First-principles data

tetragonal YZnIn5 intermetallic (P4/mmm) / r²SCAN+SOC / near-Fermi-level density of states (DOS, window half-width ≈ 0.2 eV): 0.394 states/eV per atom
Co2Ni3Ag (P4/mmm), +1.5% biaxial strain in the (001) plane, other dimensions held / HSE / near-Fermi-level density of states (DOS, window half-width ≈ 0.2 eV): 0.310 states/eV per atom / degree of spin polarisation around EF: -24.98 % / highest spin moment of any atom: 2.013 μB / average in-plane normal stress (+ tensile, − compressive): 1.684 GPa
tetragonal lead mercury telluride (Pb3HgTe4) (P4/mmm) / r²SCAN+rVV10 / near-Fermi-level density of states (DOS, window half-width ≈ 0.2 eV): 0.361 states/eV per atom
monoclinic GeNbSi3Ti (C2) / r²SCAN-L / near-Fermi-level density of states (DOS, window half-width ≈ 0.2 eV): 0.268 states/eV per atom
tetragonal YCoAl5 intermetallic (P4/mmm), +1% [100] uniaxial strain / OFR2 / near-Fermi-level density of states (DOS, window half-width ≈ 0.2 eV): 0.274 states/eV per atom / strain energy: 0.884 meV per atom / uniaxial normal stress (compression negative): 1.933 GPa
cubic VCu intermetallic (Pm-3m), lattice parameters set to VRu values / WC / near-Fermi-level density of states (DOS, window half-width ≈ 0.2 eV): 1.151 states/eV per atom / average electron speed at the Fermi level: 2.018 10⁵ m/s
tetragonal Cd3Pt4Cu intermetallic (I4/mmm) / r²SCAN+SOC / near-Fermi-level density of states (DOS, window half-width ≈ 0.2 eV): 0.292 states/eV per atom
tetragonal Cl5ORb2W (I4mm), +1.5% [001] uniaxial strain / MS-PBEl / near-Fermi-level density of states (DOS, window half-width ≈ 0.2 eV): 0.450 states/eV per atom
tetragonal TiNbZn2 intermetallic (P4/mmm), -2% [100] uniaxial strain / PBEsol+SOC / near-Fermi-level density of states (DOS, window half-width ≈ 0.2 eV): 0.698 states/eV per atom / average electron speed at the Fermi level: 3.790 10⁵ m/s
cubic RuCuGaAl intermetallic (F-43m) / DFT-LDA / near-Fermi-level density of states (DOS, window half-width ≈ 0.2 eV): 0.427 states/eV per atom / average electron speed at the Fermi level: 6.600 10⁵ m/s
tetragonal strontium ruthenium rhodium silicide (SrRuRhSi2) (I-4m2) / GGA-PBEsol / near-Fermi-level density of states (DOS, window half-width ≈ 0.2 eV): 0.445 states/eV per atom / Hill shear modulus: 73.47 GPa / polycrystalline Young's modulus (Hill): 177.5 GPa / elastic stiffness c11: 228.2 GPa / elastic stiffness c12: 93.36 GPa / elastic stiffness c13: 54.97 GPa
trigonal ScLaPt2Al2 intermetallic (P-3m1), under an applied pressure of 4 GPa / r²SCAN+SOC / near-Fermi-level density of states (DOS, window half-width ≈ 0.2 eV): 0.604 states/eV per atom
Hf2TiSe3Te3 (P3m1), +1.5% uniaxial strain along [11-20] / r²SCAN+D3(BJ) / near-Fermi-level density of states (DOS, window half-width ≈ 0.2 eV): 0.210 states/eV per atom / strain energy: 1.594 meV per atom / uniaxial normal stress (compression negative): 1.299 GPa
orthorhombic AsMo2Sc4Te (Cmmm) / WC / near-Fermi-level density of states (DOS, window half-width ≈ 0.2 eV): 1.125 states/eV per atom
orthorhombic platinum bismuth telluride (PtBiTe) (Pmn21), +2.4% [001] uniaxial strain / MS2 / near-Fermi-level density of states (DOS, window half-width ≈ 0.2 eV): 0.539 states/eV per atom
orthorhombic LaAuZn2Al intermetallic (Imm2) / AM05 / near-Fermi-level density of states (DOS, window half-width ≈ 0.2 eV): 0.621 states/eV per atom
orthorhombic ZrAgInAl intermetallic (Pmmm) / r²SCAN / near-Fermi-level density of states (DOS, window half-width ≈ 0.2 eV): 0.337 states/eV per atom / average electron speed at the Fermi level: 6.282 10⁵ m/s / intraband plasma frequency ωp (isotropic average): 4.598 eV / directionally averaged resistivity–mean free path product: 17.59 10⁻¹⁶ Ω m²
cubic ScHfRuNi intermetallic (F-43m) / r²SCAN+rVV10 / near-Fermi-level density of states (DOS, window half-width ≈ 0.2 eV): 0.652 states/eV per atom / average electron speed at the Fermi level: 4.636 10⁵ m/s
tetragonal ZrVAg intermetallic (P4/nmm) / r²SCAN / near-Fermi-level density of states (DOS, window half-width ≈ 0.2 eV): 0.845 states/eV per atom / intraband plasma frequency ωp (isotropic average): 4.001 eV / Drude ħω_p (ab-plane component): 4.337 eV / intraband plasma energy for polarisation parallel to the c axis: 3.225 eV / directionally averaged resistivity–mean free path product: 12.39 10⁻¹⁶ Ω m² / ρλ figure of merit for basal-plane transport: 10.54 10⁻¹⁶ Ω m²
monoclinic Pt2CuAl5 intermetallic (Pm), lattice parameters set to Ni2CuAl5 values / HSE / near-Fermi-level density of states (DOS, window half-width ≈ 0.2 eV): 0.233 states/eV per atom
hexagonal scandium disilicide (P6/mmm) / GGA-PBEsol / near-Fermi-level density of states (DOS, window half-width ≈ 0.2 eV): 0.569 states/eV per atom / average electron speed at the Fermi level: 6.246 10⁵ m/s / intraband plasma frequency ωp (isotropic average): 6.593 eV / Drude ħω_p (ab-plane component): 7.077 eV / intraband plasma energy for polarisation parallel to the c axis: 5.497 eV / directionally averaged resistivity–mean free path product: 8.147 10⁻¹⁶ Ω m²
tetragonal barium silver germanide (BaAgGe) (P4/nmm) / GGA-PBEsol / near-Fermi-level density of states (DOS, window half-width ≈ 0.2 eV): 0.731 states/eV per atom / intraband plasma frequency ωp (isotropic average): 3.160 eV / Drude ħω_p (ab-plane component): 3.740 eV / intraband plasma energy for polarisation parallel to the c axis: 1.412 eV / directionally averaged resistivity–mean free path product: 19.13 10⁻¹⁶ Ω m² / ρλ figure of merit for basal-plane transport: 13.86 10⁻¹⁶ Ω m²
orthorhombic GeSi3TaW (Amm2) / TM / near-Fermi-level density of states (DOS, window half-width ≈ 0.2 eV): 0.241 states/eV per atom
trigonal ordered Cd0.5Hg0.5MnTe2 (P3m1), lattice parameters set to CdHgZn2Te4 values / PBEsol+SOC / near-Fermi-level density of states (DOS, window half-width ≈ 0.2 eV): 0.258 states/eV per atom / highest spin moment of any atom: 4.285 μB / magnitude of the largest atomic orbital magnetic moment: 0.026 μB